First-principles data

| crystal | space group | system | functional | remark | result |
|---|---|---|---|---|---|
| intermetallic RhNiAl2 | P4/mmm | Pt-for-Rh substitution (next to 8 Al and 6 Ni), doped with 16.7% platinum | r2SCAN meta-GGA | doubtful | unit-cell parameter a 4.179 Å; c-axis lattice parameter 8.730 Å |
| intermetallic Au7Ag5 | C2/m | - | r2SCAN meta-GGA | - | unit-cell parameter a 5.012 Å; b 8.731 Å; c-axis lattice parameter 9.693 Å |